First-principles data

formula  space group  functional  remark  result
Re₄FeAl₅  P4/mmm  DFT-r2SCAN  -  density of states within about 0.2 eV of the Fermi energy 0.995 states/eV per atom
PbMgSe₂  Pmmn  DFT-HSE06  doubtful  threshold energy for strong absorption (10 per micrometer) 2.150 eV; optical constant k at λ = 589 nm 0.278